At the dielectric-dependent range-separated hybrid r²SCAN level, an adatom of Au on free-standing monolayer TiS3 shows a highest stable charge state of 1 e and a lowest accessible stable charge state q of 0.00 e. According to binary-encounter-Bethe (BEB) theory on Hartree-Fock orbitals with an ωB97M-V threshold, gaseous GaH2(OMe) (name: dihydrido(methoxo)gallium) (remark: not checked against measurements) has a σ_ion (total, electron impact, 12 eV) of 0.193 Å², a σ_ion (total, electron impact, 15 eV) of 0.955 Å² and a σ_ion (total, electron impact, 20 eV) of 2.61 Å².